DFT results

Task: estimate the rev-vdW-DF2 result for adsorbed CO on tetragonal WSi₂(112) (Si termination, 12.9 O/nm² preadsorbed) (1.24 nm² surface supercell) (remark: the surface itself rearranges; may include a further rebuilding of the surface).
Answer: Bader charge on the adsorbate (net) -0.60 e, ΔΦ_ads 0.22 eV and ω_max of the adsorbate (harmonic) 1819 cm⁻¹